VMoCoAgZnSi (space group P4/nmm) was studied in r²SCAN (remark: the magnetic order is undecided), where its net magnetic moment μ equals 0.31 μB per atom.
Within r²SCAN, orthorhombic KBa$_{11}$Ti$_{9}$V$_{3}$N$_{24}$ (space group #35) is found to have a net magnetic moment μ of 0.00 μB per atom.
Within r²SCAN, trigonal TiZnSn$_{6}$ (space group #143) is found to have a largest site-resolved magnetic moment of 1.12 Bohr magnetons, a spontaneous magnetization of 0.01 T and a magnitude of the spin polarization at the Fermi level of 28 %.
rhombohedral CdBe$_{2}$O$_{3}$ (space group #167) was studied in r²SCAN, where its net magnetic moment μ equals 0.00 μB per atom.
Within r²SCAN, rhombohedral Ru$_{2}$Cu$_{4}$Si (space group #166) is found to have a largest site-resolved magnetic moment of 0.17 Bohr magnetons, a spontaneous magnetization of 0.05 T and a magnitude of the spin polarization at the Fermi level of 9 %.
Within r2SCAN+U, orthorhombic CuNiPtO$_{4}$ (space group #74) is found to have a volume of 10.9 Å^3/atom.
monoclinic WCo$_{5}$Ir$_{2}$B$_{2}$ (space group #12) was studied in r²SCAN, where its ΔE$_{f}$ equals -0.11 eV per atom.
Within r²SCAN, Zr8CoPd8Pb7Bi (space group R3m) is found to have a bulk modulus B$_{0}$ of 118 GPa.
Within r²SCAN, monoclinic Gd$_{2}$NbO$_{5}$ (space group #13) is found to have a largest site-resolved magnetic moment of 6.89 Bohr magnetons, a spontaneous magnetization of 0.00 T and an energy of the lowest non-ferromagnetic order relative to the ferromagnetic state of -26 meV per magnetic atom.
tetragonal Sc$_{2}$FeRh$_{4}$SiB$_{2}$ (space group #127) was studied in r²SCAN, where its ΔE$_{f}$ equals -0.89 eV per atom.
monoclinic PdNbO$_{4}$ (space group #14) was studied in r²SCAN, where its volume equals 11.8 Å^3/atom.
Within r2SCAN+rVV10, triclinic Te$_{2}$Se$_{2}$O$_{3}$ (space group #1) is found to have a volume of 21.1 Å^3/atom.
monoclinic Li$_{4}$Pb$_{3}$Ni$_{3}$Nb$_{2}$O$_{16}$ (space group #12) was studied in r2SCAN+U, where its mass per unit volume equals 6.48 g/cm^3 and its energy relative to competing phases equals 57 meV per atom.
Within r²SCAN, rhombohedral BeGeO$_{3}$ (space group #167) is found to have a volume of 8.3 Å^3/atom.
Within r²SCAN, trigonal Y$_{3}$N (space group #156) is found to have a ΔE$_{f}$ of -0.95 eV per atom.
Within r²SCAN, MgFeGa (space group P4/nmm) is found to have a volume of 16.0 Å^3/atom.